First-principles data

[harmonic transition-state theory on rev-vdW-DF2] surface reaction NCCN_ads → CCN_ads + N_ads on single-crystal Ir(211) (remark: this method missed its lab check on barriers): log10 of the forward rate constant in s⁻¹ (200 °C) = 7.4, log10 of the forward rate constant in s⁻¹ (300 °C) = 8.4, log10 of the forward rate constant in s⁻¹ (400 °C) = 9.1, log10 of the backward rate constant in s⁻¹ (300 °C, per site at unit coverages) = 0.4
[a collision-limit estimate on PBE0-D3(BJ)] gas-phase reaction Mo(SiH3)F5 → MoF5 + SiH3 (remark: not checked against measurements): log10 of an upper bound on the high-pressure rate constant in s⁻¹ (200 °C) = 8.8, log10 of an upper bound on the high-pressure rate constant in s⁻¹ (300 °C) = 10.5, log10 of an upper bound on the high-pressure rate constant in s⁻¹ (400 °C) = 11.7
[PBE0-D3(BJ)//ωB97X-D3(BJ)] gas-phase dissociative electron attachment e⁻ + SiH3(vinyl) → SiH2(vinyl)⁻ + H (remark: not checked against measurements): thermochemical threshold energy at 0 K = 2.38 eV
[r2SCAN+rVV10] pristine W(110), full inhibitor layer of butyltrihydroxysilane (bound by Si(nBu)(OH)3 → SiC4H11O3* + ½ H2), grafting density 5.4 molecules/nm², 1.48 nm² simulation cell (remark: its electronic state is in doubt): diameter of the widest opening once the most weakly held molecule is removed = 0.2 Å